Calculated properties

Formula, Symmetry, Case, Theory, Remark, Electron effective mass m* [m₀], lab value
ordered Mg₀.₅Zn₀.₅Se, No. 166, shear strain of +3.38% between the [11-20] and [0001] directions, GLLB-SC, doubtful, 0.30, -
cubic ceria, -, at 2.5 GPa, PBEsol, doubtful, 3.06, -
w-aluminum nitride, -, at 6 GPa, PBEsol, -, 0.31, -
cubic lithium antimonide, -, -, PBEsol, -, 0.36, -
ordered AlSb₀.₇₅As₀.₂₅, No. 215, -, revPBE+D3(BJ), -, 0.18, -
sphalerite (zinc sulfide), -, -, PBE+D4+U, -, 0.20, "electron mass = 0.34 m_e (zincblende, average mass at zone centre)"
fluorite-type barium chloride, -, -, rSCAN, -, 0.96, -
tetragonal potassium bifluoride, -, -, PBEsol, -, 0.56, -
rutile SnO2, P42/mnm, +1.5% biaxial strain in the (001) plane, PBE, -, 0.16, unstrained SnO2 (P42/mnm): electron mass = 0.3 m_e (density-of-states)
LiBGeO₄, No. 82, "(001) biaxial strain, ε = -0.8%", r²SCAN+rVV10, -, 0.58, -
zinc blende gallium arsenide, No. 216, "ε_[001] = -1.5%, uniaxial", PBE, -, 0.02, "unstrained GaAs (zinc blende, F-43m): electron mass = 0.067 m_e (0 K)"
vacancy-ordered double perovskite rubidium hexachlorozirconate, -, at the lattice parameters of Rb₂TiCl₆, PBEsol, doubtful, 1.44, -
rock salt strontium oxide, -, "+1% equibiaxial strain in (111), other strain components zero", PBEsol+D3, -, 0.49, "unstrained SrO (Fm-3m): electron mass = 0.77 m_e (polaron, Hall mobility)"
ScInN2, R3m, -, vdW-DF-cx, -, 0.20, -
SrGaSiH, No. 156, -, PBEsol, doubtful: the gap is so narrow that the bands may be inverted, 0.29, -
cristobalite-like germanium diselenide, No. 122, -, PBE, -, 0.77, -
ordered CaSe₀.₅S₀.₅, No. 123, -, rSCAN, -, 0.40, -
NaNCO, No. 160, "+1.5% equibiaxial strain in (0001), other strain components zero", mBJ, -, 0.71, -
TiSiC₂, No. 115, "(110) biaxial strain, ε = +1%", rSCAN, -, 0.52, -
zinc blende ZnTe, -, "-1.5% equibiaxial strain in (110), other strain components zero", RPBE, -, 0.11, "unstrained ZnTe (cubic, F-43m): electron mass = 0.122 m_e"
ordered Sc₀.₅Al₀.₅N, No. 160, "[1-100] axis strained by +1%, remaining dimensions unchanged", PBEsol, doubtful, 1.68, -
HfSiC₂, No. 160, at the lattice parameters of TiSiC₂, PBEsol, doubtful, 0.43, -
Sr₃SnTe₄, No. 221, -, PBEsol, -, 0.11, -
ordered Al₀.₅Sc₀.₂₅In₀.₂₅N, No. 166, -, PBEsol, -, 0.47, -
Al₃P₂N, No. 156, -, r2SCAN, -, 0.21, -
cubic rubidium telluride, -, -, PBEsol, -, 0.29, -
In₃BP₄, No. 215, -, PBEsol, -, 0.27, -
SnZrSe4, I-4, -, LDA, -, 0.59, -
diamond (carbon), -, "ε_[001] = -0.8%, uniaxial", PBE+D4, -, 0.40, "unstrained C (diamond, Fd-3m): electron mass = 0.386 m_e (single crystal, conductivity, time-resolved cyclotron resonance)"
CuBr, P63mc, on the lattice of CuCl, TPSS, -, 0.17, "unstrained CuBr (cubic (Td), F-43m): electron mass = 0.25 m_e (single crystal)"
zinc blende aluminum arsenide, No. 216, "[001] axis strained by +1%, remaining dimensions unchanged", PBE+D3(BJ), doubtful, 0.32, "unstrained AlAs (F-43m): electron mass = 0.35 m_e (density-of-states, approximate)"
Li2CN2, I4/mmm, -1% uniaxial strain along [001], PBEsol, -, 0.76, -